Calculated properties

compound  symmetry  method  net magnetic moment [μB/atom]
ZrNiAg2  P21/m  r2SCAN  0.00
ZrSeS  P2/m  r2SCAN+rVV10  0.00
Na2BaO2  I-42d  r2SCAN  0.00
WCo3B2  R-3m  r2SCAN  0.00